| Compound | Symmetry | Method | Remark | Mixing energy relative to Sn2BiSbSe5 and Sn2BiSbS5 in the Cm structure [meV atom⁻¹] |
|---|---|---|---|---|
| Sn2BiSbSe4S | No. 8 | r²SCAN-L | doubtful: it includes the strain energy of another functional's geometry | 10.31 |